| crystal | space group | system | method | result |
|---|---|---|---|---|
| trigonal Sc2InGaSe6 (scandium indium gallium selenide) | P-3m1 | - | PBE | softest optical mode frequency at q = 0 (negative if unstable) 26.72 cm^-1 |
| tetragonal ordered Hf0.75Zr0.25O2 | I-42m | +3% isotropic strain within the (100) plane | GLLB-SC | calculated minimum direct band gap 7.459 eV |
| monoclinic Zn2SO4 | P2/c | -0.75% isotropic strain within the (001) plane | LDA | m_h* (harmonic average over directions) 0.624 mₑ; E_strained − E_unstrained 0.431 meV per atom; ⟨σ_∥⟩ (tension positive) -0.680 GPa |
| ZrNbCN | R3m | - | PBE | near-Fermi-level density of states (DOS, window half-width ≈ 0.2 eV) 0.328 states/eV per atom; mean Fermi speed 6.765 10⁵ m/s |